Calculated properties

Crystal & Space group & Case & Theory & Remark & Result \\
\hline
Zr$_{2}$TiGeO$_{8}$ & C222 & neutral point defect V$_\text{Zr}$, 48-atom cell, chemical potentials of the pure elements & hybrid DFT (HSE06) & doubtful: it includes the strain energy of another functional's geometry & formation energy 17.05 eV \\
Zr$_{8}$N$_{7}$ & C2/m & - & r2SCAN+SOC & - & density of states within about 0.4 eV of the Fermi level 0.316 states/eV per atom \\